Simulation summary

When the P–O complex (P_Si–O_i) in 4H-carborundum (4H polytype, charge 0, spin 1/2, on the hexagonal site of Si, about Cs symmetry, nucleus: C with 4 Si at 1.88 to 1.90 Å, 3.52 Å from the atom with the most spin, mean of 2 alike) is calculated with PBEsol on HSE06 geometries (remark: this charge is never the stable one), the ¹³C Fermi contact term a is 25.0 MHz, the ¹³C anisotropic hyperfine parameter b (A∥ = a + 2b) is 0.24 MHz and the net unpaired spin inside the atomic Voronoi polyhedron is 0.006 electrons.
When the initial uptake of (2,4-dimethylpentadienyl)(ethylcyclopentadienyl)ruthenium after the inhibitor butanal (100 Pa; a layer with a one-molecule gap in each cell wherever it stays) on bare Ru(0001) versus methylated amorphous SiO2 (a model of SiOCH), with 2.8 Si-CH3 and 1.4 OH per nm² (precursor at 10 Pa) is calculated with transition-state theory on r2SCAN+rVV10 (no better than guessing on published processes) (remark: this method missed its lab check on sticking probabilities; first steps on ideal surfaces, not a film's selectivity; one patch of a glass that a learned potential made; the limits are for a further step that takes 1 s or no time; the slab may have a lower form; this approach missed its lab check on selectivity; uptake on Ru(0001) may be too high; uptake on SiOCH may be too low), the lower bound on the orders of magnitude by which uptake is faster on Ru(0001) than on SiOCH at 150 °C is 10.0 and the upper limit of log10(R_Ru(0001)/R_SiOCH) for uptake at 150 °C is 11.5.
When the gas-phase reaction SnMe2F2 → SnMe2F + F is calculated with ωB97M(2)//PBE0-D3(BJ), the bond strength as the dissociation enthalpy at T = 298 K is 508.8 kJ/mol.
We ran r2SCAN+rVV10 on a wurtzite Al0.67Sc0.33N(0001) capacitor with short-circuited Al(111) electrodes (8 cation planes thick, ordered alloy with zigzag chains of the rarer cation, fcc Al strained to fit the film, abrupt single-domain model, at the interface that the polarization points toward) (remark: not checked against measurements; an electrode reconstructed) and found that its Al(film)–Al(electrode) contacts per unit interface area is 3.6 per nm², its nearest film aluminum to electrode aluminum distance is 2.72 Å, its Al–Al distance averaged over contacts spanning the film–electrode interface is 2.72 Å, its areal number density of film Sc to electrode Al contacts is 10.9 per nm², its minimum distance between Sc in the film and Al in the electrode is 3.05 Å and its interatomic distance averaged over Sc(film)···Al(electrode) contacts is 3.12 Å.
When an In atom (with a share of the trapped electrons; neighbours O at 2.10, 2.14 and 2.19 Å; nearest metal Ga at 2.64 Å; 2.02 Å from the defect) at an O vacancy (charge 0; the missing O was bonded to 1 In and 2 Ga; nearest metals Ga at 2.0 Å, In at 2.0 Å, Ga at 2.7 Å, Ga at 3.2 Å and In at 3.5 Å) in amorphous In-Ga mixed oxide with a molar In-to-Ga ratio of 3:1 is calculated with HSE06 on r2SCAN geometries (remark: such values missed their lab check, which had only other elements; a learned potential made the glass), the C_Q(¹¹⁵In) is -421 MHz and the quadrupole asymmetry parameter η is 0.21.
When the gas-phase reaction Sb(NEtMe)3 + H2O → Sb(NEtMe)2(OH) + HNEtMe is calculated with PBE0-D3(BJ), the size of the imaginary frequency along the reaction coordinate at the transition state is 840 cm-1, the internuclear distance of the partially broken O-H bond in the activated complex is 1.278 Å, the internuclear distance of the partially broken Sb-N bond in the activated complex is 2.200 Å, the length of the incipient N-H bond at the first-order saddle point is 1.209 Å and the length of the incipient Sb-O bond at the first-order saddle point is 2.527 Å.
We ran HISS on an As-on-N substitution in β-trisilicon tetranitride (space group #176) (3-fold Si-coordinated N site, mean distance 1.73 Å, total magnetic moment 0 μB for q = +2 and 1 μB for q = +1) (remark: one charge is never the lowest (negative U); such values missed their lab check) and found that its Franck–Condon energy E_FC in final charge state +2, from the ground-state geometry of initial charge state +1 is 1.41 eV, its Huang–Rhys factor in charge state +2, starting from the geometry of charge state +1 is 31, its effective phonon frequency ħΩ for charge state +2 in the +2/+1 configuration coordinate diagram is 41 meV, its Franck–Condon energy E_FC in final charge state +1, from the ground-state geometry of initial charge state +2 is 2.05 eV, its Huang–Rhys factor in charge state +1, starting from the geometry of charge state +2 is 77 and its effective phonon frequency ħΩ for charge state +1 in the +2/+1 configuration coordinate diagram is 24 meV.
When a freestanding Hf0.5Zr0.5O2 membrane with (011) faces and 4 cation layers, derived from the polar oIII polymorph (Pca2_1) (P ∥ c, alt. Hf/Zr planes, F⁻ ads. on (+) face, O swapped for F on (−) face, 1 each per 37 Å²) is calculated with r2SCAN+rVV10 (remark: not checked against measurements), the polar displacement at the film center normalized to the bulk value (along the bulk polar direction) is 93 %, the magnitude of the lateral cation–anion polar displacement at the film's mid-thickness is 0.217 Å and the polar displacement of cations relative to anions at the film center, toward the positive surface is 0.163 Å.
We ran r2SCAN on the B–Ge complex (B_Si–Ge_Si) in alpha-quartz silicon dioxide (net charge -1 e) (remark: such values missed their lab check) and found that its initial-state ΔBE(O 1s) vs. defect-free crystal (single atom at r = 0.7 Å from defect center) is -1.59 eV, its initial-state ΔBE(O 1s) vs. defect-free crystal (single atom at r = 2.0 Å from defect center) is -1.88 eV, its initial-state O 1s core-level binding-energy shift relative to the perfect crystal (single atom 2.4 Å from the defect center, lower value of the 2 inequivalent sites at that distance) is -1.94 eV, its initial-state ΔE_B(O 1s) w.r.t. perfect crystal (one atom at r = 2.4 Å from defect center, higher-valued of 2 site types at this r) is -0.78 eV, its initial-state ΔBE(O 1s) vs. defect-free crystal (single atom at r = 2.6 Å from defect center) is -1.93 eV and its initial-state ΔBE(O 1s) vs. defect-free crystal (single atom at r = 2.7 Å from defect center) is -0.80 eV.
When a freestanding 1.89-nm-thick (111)-oriented thin film of cubic Al3Sc (scandium trialuminide) (space group #221) (slab of 8 atomic layers, ordered N adlayer (3.5 atoms/nm²) on the top surface, 300 K, transport along [10-1]) is calculated with r2SCAN (remark: not checked against measurements), the ballistic conductance per unit width at E − E_F = -0.2 eV is 9.86 G₀/nm, the ballistic conductance per unit width at E − E_F = -0.1 eV is 8.93 G₀/nm, the ballistic conductance per unit width at E − E_F = +0.1 eV is 7.55 G₀/nm and the ballistic conductance per unit width at E − E_F = +0.2 eV is 7.78 G₀/nm.
We ran rev-vdW-DF2 on the reaction MoF2* → MoF* + F* on Mo(110) precovered with 10.7 C per nm² (1.12 nm² cell) (remark: this method puts whole depositions too far uphill; the surface itself rearranges; the layer rearranges into a higher form than its reference, and a lower one may exist; the layer rearranges into a lower form than its reference; the layer has a lower arrangement that the search missed; may include a further rebuilding of the surface) and found that its ΔE of reaction with adsorbates at infinite separation is 0.48 eV.
When the gas-phase reaction InCl3(py) → InCl3 + pyridine (py: pyridine) is calculated with a collision-limit estimate on PBE0-D3(BJ) (remark: not checked against measurements), the upper-limit estimate of log10(k_∞ / s⁻¹) at T = 200 °C is 3.2, the upper-limit estimate of log10(k_∞ / s⁻¹) at T = 300 °C is 5.8 and the upper-limit estimate of log10(k_∞ / s⁻¹) at T = 400 °C is 7.6.
We ran rev-vdW-DF2 on one Rh atom on suspended single-layer 1H-NbS2 with two vertically aligned S vacancies, one per face (TS for passing through the sheet) and found that its magnitude of z relative to the sheet midplane is 0.00 Å, its Bader charge on the Rh atom is -0.76 e, its μ_Rh (Hirshfeld) is 0.00 μB, its net spin moment is 0 μB, its d_min(Rh–Nb) is 2.36 Å and its deformation energy, E_def, of the 2D sheet is 0.82 eV.
When Zn_i in amorphous InGaZnO4 (E_F = (E_VBM + E_CBM)/2) is calculated with HSE06 on r2SCAN geometries (remark: not checked against measurements; a learned potential made the glass), the most stable charge state is 2 e.
When the reaction O-[C3H9Si]* + MoO2Cl2 → O-MoOCl2(O[C3H9Si])* at a full inhibitor layer of hexamethyldisilazane (bound by SiMe3(NHSiMe3) + H* → SiC3H9* + SiC3H11N; 2.7 per nm²) on a-Al2O3 (7.2 OH/nm²) (surface cell area 1.11 nm², p = 10 Pa) is calculated with transition-state theory on ωB97M-V//r2SCAN+rVV10 (remark: not checked against measurements; one patch of a glass that a learned potential made; the product can fall back, so it assumes a further step that takes 1 s; the slab has a lower form; with estimated vibrations), the log₁₀ of the net reaction rate per surface site (s⁻¹) at 250 °C, side reactions ignored is -10.3, the log₁₀ of the net reaction rate per surface site (s⁻¹) at 400 °C, side reactions ignored is -10.7 and the log₁₀ of the net reaction rate per surface site (s⁻¹) at 550 °C, side reactions ignored is -11.2.
We ran rev-vdW-DF2//r2SCAN+rVV10 on the reaction O-H* + HfCp2Me2 → O-Hf(C5H5)2Me* + CH4 (HfCp2Me2 = bis(cyclopentadienyl)dimethylhafnium) at a full inhibitor layer of (dimethylamino)trimethylsilane (bound by SiMe3(NMe2) + H* → SiC3H9* + C2H7N; 2.5 per nm²), less one molecule per cell, on amorphous HfO2 with 6.7 OH per nm² (1.19 nm² cell) (remark: not checked against measurements; one patch of a glass that a learned potential made) and found that its saddle-point energy relative to the isolated reactants is 0.29 eV, its barrier height measured from the adsorbed state is 1.16 eV, its TS energy on the inhibited surface relative to that on the uninhibited surface, each at its best site is 0.56 eV, its final-state energy with products adsorbed, relative to reactants at infinite separation is -1.35 eV and its reaction energy from the separated reactants to the separated products is -1.74 eV.
We ran scalar-relativistic CCSD(T) on an isolated neutral Mn–Tc atom pair (most stable electronic state found, E = 0 for the dissociated atoms) (remark: not checked against measurements) and found that its pair interaction energy at an interatomic distance of 0.3 Å is 7126.3 eV, its pair interaction energy at an interatomic distance of 0.35 Å is 4760.0 eV, its pair interaction energy at an interatomic distance of 0.4 Å is 3319.7 eV, its pair interaction energy at an interatomic distance of 0.45 Å is 2377.3 eV, its pair interaction energy at an interatomic distance of 0.5 Å is 1740.8 eV and its pair interaction energy at an interatomic distance of 0.6 Å is 978.2 eV.
When the gas-phase dissociative electron attachment e⁻ + SnH3(SiMe3) → SnH3⁻ + SiMe3 is calculated with CCSD(T)//ωB97X-D3(BJ) (remark: not checked against measurements), the thermochemical onset at 0 K is 1.09 eV.
When the formation of [ReO4]⁻ from aqueous [ReO3(OH)(H2O)] with release of H2O and H⁺ is calculated with ωB97M-V/SMD//B3LYP-D4 with 12 explicit outer waters (remark: this method missed its lab check; the method's mean absolute error on like measurements is 1.6 log units; a species may have a lower form), the pKa value at 25 °C is -6.0 and the Δ_rG° at 25 °C is -34.3 kJ/mol.
We ran transition-state theory on r2SCAN+rVV10 on the reaction O-H* + SiMe3(NMe2) → O-SiMe3* + HNMe2 (SiMe3(NMe2) = (dimethylamino)trimethylsilane) on Si0.5Ge0.5(100), with OH on each dimer's Si and H on its Ge, on alternate sides of the row (surface cell area 1.22 nm², p = 10 Pa) (remark: this method missed its lab check on sticking probabilities; one random arrangement of the alloy) and found that its E_a(from adsorbed state, 250 °C) in the Arrhenius rate law is 0.55 eV, its log₁₀ of the Arrhenius prefactor for the surface reaction starting from the adsorbed state, in s⁻¹, at 250 °C is 11.7, its lg(k/s⁻¹) for the reaction starting from the adsorbed state, 250 °C is 6.3, its log10 of the rate constant of the reverse reaction in s⁻¹ at 250 °C is 1.2 and its log10 of the fraction of impinging molecules that react at 250 °C is -4.3.
When gaseous WO(NH2)2 (name: diamidooxotungsten) is calculated with PBE0-D3(BJ)//ωB97X-D3(BJ) (remark: not checked against measurements), the VIE is 7.02 eV, the adiabatic IP is 6.97 eV, the adiabatic electron affinity is 0.53 eV and the vertical detachment energy of the anion is 1.08 eV.
When oxygen vacancy (V_O) in amorphous indium gallium zinc oxide with In:Ga:Zn = 10:1:1 (S1 (177-atom structural model)) is calculated with HSE06 (relaxed in HSE06) (remark: a learned potential made the glass; not checked against measurements; the RPA puts such levels lower in energy), the depth of the thermodynamic transition level ε(+2/0) below the CBM, using the most stable site for each charge is -0.48 eV.
We ran r2SCAN+rVV10 on the reaction O-[C6H11]* + MoCl5 → O-MoCl4* + [C6H11]Cl at a full inhibitor layer of 3-hexyne (bound by hexyne + H* → C6H11*; 2.7 per nm²) on a-TiO2 (4.1 OH/nm²) (1.46 nm² surface unit cell) (remark: an unconfirmed saddle; one patch of a glass that a learned potential made) and found that its q_B(reacting O, TS) from Bader charge analysis is -1.02 e, its q_B(reacting C, TS) from Bader charge analysis is 0.17 e, its q_B(reacting Mo, TS) from Bader charge analysis is 2.08 e and its q_B(reacting Cl, TS) from Bader charge analysis is -0.14 e.
When thermal ALD of WSi2 on Si-terminated tetragonal WSi2(112) from W(C6H6)2, then SiCl4, then H2 (doses: 10 Pa for 2 s then 100 Pa for 10 s then 100 Pa for 10 s, with 5 s purges) is calculated with a mean-field microkinetic model on RPBE//rev-vdW-DF2 (worse than guessing on published processes) (remark: this model missed its lab check; the model has no sink for the precursor's carbon, so any that stays limits growth; some by-products' volatility is assumed; no growth of WSi2; that may be false, as this functional puts deposition too far uphill; not yet steady), the net per-cycle Si growth at 400 °C is 0.00 atoms/nm² and the net per-cycle W growth at 400 °C is 0.013 atoms/nm².
When an O atom (bonded to 2 Si at 1.63 Å with an angle of 128°; 3.2 Å from the defect's centre; 2.1 Å into the amorphous SiO2 from the interface) at an O dangling bond (backed by one Si) with Cl in place of the O (charge 0; 4.0 Å into the amorphous SiO2 from the interface) in a stack of SiO2-covered Si(001) is calculated with r2SCAN ΔSCF on HSE06 geometries (remark: atoms' shifts narrowly missed their lab check; one small model of the interface), the ΔE_B(O 1s) referenced to the average line position inside the a-SiO2 layer without the defect is -0.57 eV.
When the reaction CO* → C* + O* on Pt(111) is calculated with optB88-vdW//rev-vdW-DF2 (remark: the same calculation in rev-vdW-DF2 missed its lab check), the activation barrier relative to the adsorbed reactant is 3.63 eV and the transition-state level on the energy profile, with the gas-phase reactant as zero is 1.81 eV.
When a freestanding 0.5-nm-thick (111)-oriented thin film of orthorhombic TiSi2 (titanium disilicide) (space group #70) (a < b < c setting, 8 atomic planes, Si-terminated top and bottom, as-cut spacing of 0.28 Å to the next Si plane, 300 K, I ∥ [1-10]) is calculated with PBEsol on rescaled r2SCAN geometries (remark: not checked against measurements; partly reconstructed from the ideal cut), the G_ball/W is 2.23 G₀/nm, the area-normalized ballistic conductance is 0.350 ×10¹⁵ S/m², the ballistic conductance per area normalized to the bulk value is 0.561 and the bulk-normalized conductivity (CRTA, same τ as bulk) is 0.263.
We ran r2SCAN on HSE06 geometries on a Cu-on-Ga substitution in wurtzite gallium(III) nitride (space group #186) (charge -1, spin 1/2, about Cs symmetry, nucleus: Cu with 4 N at 1.96 to 2.05 Å, part of the defect and with the most spin) and found that its net unpaired spin inside the atomic Voronoi polyhedron is 0.612 electrons.
When a Zn atom (bonded to 3 O; to 4 O without the defect; 1.60 Å from the defect) at an O vacancy holding one H (charge -1; as H on metal; the missing O was bonded to 2 In and 2 Zn; nearest metals Zn at 1.6 Å, In at 1.9 Å, Zn at 2.3 Å, In at 2.8 Å and Zn at 3.5 Å) in amorphous In-Ga-Zn-O (In:Ga:Zn = 1:1:2) is calculated with r2SCAN (remark: not checked against measurements; a learned potential made the glass; metals trap two of the electrons, and in HSE06 such forms are almost never as stable as charge +1; without the cell's charged background, about 0.2 eV higher per unit of positive charge; with the core hole its sign may differ), the initial-state Zn 1s core-level binding energy shift relative to the Zn average in the defect-free film is 0.56 eV and the Zn 1s BE shift (initial state only, same atom, defective minus pristine) is 0.31 eV.
We ran RPBE on r2SCAN+rVV10 geometries on one Mn atom on suspended single-layer 1H-MoTe2 containing one Mo vacancy (remark: not checked against measurements; a trap on the path costs more to leave; leaving the opening costs more) and found that its permeation barrier across the sheet, referenced to the landing site is 0.36 eV.
When the transition state of the gas-phase reaction CoCp2 + Si(NH2)4 → Co(NHSi(NH2)3)Cp + CpH (doublet path; second reactant: a molecular model of an amino group; surface modeled: silicon nitride) is calculated with ωB97X-D3(BJ) (remark: another of the model's groups binds in the highest saddle, which may lie too low), the modulus of the imaginary frequency ω‡ is 1349 cm-1, the cobalt–silicon interatomic distance for the additional bond joining the reactants is 2.60 Å, the MBO(Co–Si) for the additional bond between reactants 1 and 2 is 0.13, the cobalt–nitrogen interatomic distance for the additional bond joining the reactants is 2.00 Å, the MBO(Co–N) for the additional bond between reactants 1 and 2 is 0.54 and the Hirshfeld charge of the first reactant fragment is -0.17 e.
When nitrogen substituting for oxygen in amorphous indium gallium zinc oxide (In:Ga:Zn = 2:3:1) (where the host O had one 1.83 Å bond to Ga and two bonds to In of 2.01 and 2.33 Å) is calculated with r2SCAN (remark: a learned potential made the glass; not checked against measurements, and a related check on crystals missed; one site in one model), the reaction energy E_r for occupying the vacant O site from ½N2 (charge state going from 0 to -1, electron chemical potential at the CBM, negative if downhill) is 0.83 eV and the reaction energy E_r for occupying the vacant O site from ½N2 (charge state going from +2 to -1, electron chemical potential at the CBM, negative if downhill) is -0.63 eV.